DFT results

Crystal, Symmetry, System, Method, Remark, Result, measured
Al2Ga2ZnMgO8, "Imm2, no. 44", biaxially strained by -0.5% in the (001) plane, GW (G₀W₀@r2SCAN), -, strong optical absorption onset E_onset at 10 μm⁻¹ 6.888 eV; reflectance R at λ = 589 nm 6.978 %; 589 nm refractive index 1.718; k (589 nm) 0.000; 193 nm refractive index 1.993; k (193 nm) 0.087, -
BiCa5PO2, "Cm, no. 8", -, HSEsol, -, strong optical absorption onset E_onset at 10 μm⁻¹ 2.500 eV; reflectance R at λ = 589 nm 27.05 %; 589 nm refractive index 3.155; k (589 nm) 0.187; 193 nm refractive index 1.482; k (193 nm) 1.599, -
Lu4AgLi3Se8, "P-3m1, no. 164", -, hybrid DFT (HSE06), -, strong optical absorption onset E_onset at 10 μm⁻¹ 3.203 eV; reflectance R at λ = 589 nm 22.26 %; 589 nm refractive index 2.787; k (589 nm) 0.001; 193 nm refractive index 2.667; k (193 nm) 1.608, -
reidite (ZrSiO4), I41/a, -, hybrid DFT (HSE06), -, strong optical absorption onset E_onset at 10 μm⁻¹ 6.247 eV; reflectance R at λ = 589 nm 10.31 %; 589 nm refractive index 1.946; k (589 nm) 0.000; 193 nm refractive index 2.403; k (193 nm) 0.278, "ZrSiO4 (zircon, I41/amd): refractive index = 1.923 (at 589 nm, approximate)"
LuSiO, "R-3m, no. 166", -, PBE0-1/3, -, strong optical absorption onset E_onset at 10 μm⁻¹ 3.332 eV; reflectance R at λ = 589 nm 24.94 %; 589 nm refractive index 2.995; k (589 nm) 0.000; 193 nm refractive index 2.534; k (193 nm) 2.526, -
CaSiF6, "R-3, no. 148", -, DFT (r2SCAN), doubtful: it relaxed to a cell whose proportions differ from the given one's by over 8%, strong optical absorption onset E_onset at 10 μm⁻¹ 9.914 eV; reflectance R at λ = 589 nm 2.463 %; 589 nm refractive index 1.372; k (589 nm) 0.000; 193 nm refractive index 1.432; k (193 nm) 0.000, -
ordered Mg0.5Cd0.5Te, "Amm2, no. 38", under uniaxial strain of +1% in the [010] direction, hybrid DFT (HSE06), -, strong optical absorption onset E_onset at 10 μm⁻¹ 3.233 eV; reflectance R at λ = 589 nm 20.08 %; 589 nm refractive index 2.624; k (589 nm) 0.003; 193 nm refractive index 2.333; k (193 nm) 2.200, -
ordered In0.6Al0.4As, "R3m, no. 160", -, DFT (PBEsol), -, strong optical absorption onset E_onset at 10 μm⁻¹ 1.849 eV; reflectance R at λ = 589 nm 41.84 %; 589 nm refractive index 4.367; k (589 nm) 1.110; 193 nm refractive index 1.010; k (193 nm) 2.409, -
PbBi2SrO6, "R3, no. 146", at the lattice parameters of SrBi2TiO6, DD-r2SCANH, -, strong optical absorption onset E_onset at 10 μm⁻¹ 3.514 eV; reflectance R at λ = 589 nm 16.21 %; 589 nm refractive index 2.348; k (589 nm) 0.000; 193 nm refractive index 2.562; k (193 nm) 0.804, -
BiAlO3, "C2/m, no. 12", biaxially strained by -2% in the (001) plane, hybrid DFT (HSE06), -, strong optical absorption onset E_onset at 10 μm⁻¹ 4.085 eV; reflectance R at λ = 589 nm 15.17 %; 589 nm refractive index 2.276; k (589 nm) 0.000; 193 nm refractive index 2.479; k (193 nm) 1.403, -
GaZnNO, "Pca21, no. 29", -, AK13, -, strong optical absorption onset E_onset at 10 μm⁻¹ 3.893 eV; 589 nm refractive index 2.175; 193 nm refractive index 2.423; k (193 nm) 0.614, -
Zr3MnO8, "R-3m, no. 166", -, hybrid DFT (HSE06), -, strong optical absorption onset E_onset at 10 μm⁻¹ 3.764 eV; reflectance R at λ = 589 nm 19.31 %; 589 nm refractive index 2.568; k (589 nm) 0.000; 193 nm refractive index 2.737; k (193 nm) 1.291, -
Ge2Bi2S5, "P-3m1, no. 164", -, r2SCANh, -, strong optical absorption onset E_onset at 10 μm⁻¹ 1.812 eV; reflectance R at λ = 589 nm 49.03 %; 589 nm refractive index 5.504; k (589 nm) 0.945; 193 nm refractive index 0.792; k (193 nm) 2.065, -
Bi4Sr4K2RbCs, "I4mm, no. 107", biaxially strained by -0.8% in the (001) plane, DFT (PBEsol), -, strong optical absorption onset E_onset at 10 μm⁻¹ 1.719 eV; reflectance R at λ = 589 nm 36.57 %; 589 nm refractive index 3.760; k (589 nm) 1.026; 193 nm refractive index 0.735; k (193 nm) 1.123, -
Ge, P43212, +3% biaxial strain in the (100) plane, DFT (LDA), -, strong optical absorption onset E_onset at 10 μm⁻¹ 0.957 eV; reflectance R at λ = 589 nm 64.53 %; 589 nm refractive index 5.471; k (589 nm) 4.452; 193 nm refractive index 0.753; k (193 nm) 2.447, "unstrained Ge (diamond, Fd-3m): refractive index = 4 (300 K)"
LiNaK4B2P4, "Cm, no. 8", at p = 3 GPa, DFT (PBEsol), -, strong optical absorption onset E_onset at 10 μm⁻¹ 2.272 eV; reflectance R at λ = 589 nm 29.03 %; 589 nm refractive index 3.328; k (589 nm) 0.162; 193 nm refractive index 1.804; k (193 nm) 1.578, -